r²SCAN gives Na on the Zn site paired with Ag on the Zn site (Na(Zn)–Ag(Zn)) in B4 ZnO (energetically preferred configuration in each charge state) (remark: not checked against measurements) a lowest eigenvalue of the elastic dipole tensor in charge state -1, with the Fermi level at the VBM (positive for lattice expansion) of 7.0 eV, an intermediate principal double-force moment of the defect (elastic dipole, positive = expansive), charge -1, Fermi level at the top of the valence band of 9.2 eV and a largest principal value of the elastic dipole tensor in charge state -1 with the Fermi level at the VBM (positive for lattice expansion) of 11.6 eV.
DD-r2SCAN predicts that Pd on the Sn site (Pd(Sn)) in tetragonal rutile SnO2 (energetically preferred configuration in each charge state) (remark: not checked against measurements) has a lowest principal elastic dipole moment at charge 0 (positive sign: defect expands the lattice) of -7.3 eV, an intermediate eigenvalue of the elastic dipole tensor in charge state 0 (positive for lattice expansion) of -6.7 eV and a P1 in the 0 charge state (elastic dipole principal values ordered P1 ≥ P2 ≥ P3, positive for dilatation of the crystal) of -5.5 eV.